Computed values

| formula | symmetry | case | theory | result | lab value |
|---|---|---|---|---|---|
| trigonal NbGeC2 | P3m1 | -2% equibiaxial strain in (0001) | PBEsol | DOS near EF (about ±0.4 eV) 0.347 states/eV per atom; E_strain 12.72 meV per atom; average in-plane stress (σxx + σyy)/2 (tensile > 0) -7.880 GPa | - |
| hexagonal silicon(IV) oxide | P6322 | -0.8% uniaxial strain parallel to [11-20] | PBEsol | onset energy of strong light absorption (abs. coeff. 10/μm) 7.714 eV; optical reflectivity at a wavelength of 589 nm 4.047 %; real part of the complex refractive index at 589 nm 1.504; k (589 nm) 0.000; real part of the complex refractive index at 193 nm 1.677; k (193 nm) 0.003 | unstrained SiO2 (phase not stated): refractive index 1.55 (mean index) |